According to r2SCAN meta-GGA, a neutral Pb vacancy (site 2 of 4) in Pb4Cd2Se3Te3 (Cm) (36-atom cell) has a mean outward shift of the defect site's first shell of neighbours of 0.137 Å and a largest shift of a host atom of 0.429 Å.